{"compound": "Ru at the Σ3 (111)[1-10] symmetric tilt grain boundary in bcc W", "system": "substituting for W, 1.44 solute atoms per nm²", "method": "r2SCAN meta-GGA", "shortest Ru-W distance [Å]": 2.46, "Bader charge of the Ru solute [e]": -0.99, "expansion normal to the boundary, relative to the clean one [Å]": -0.06}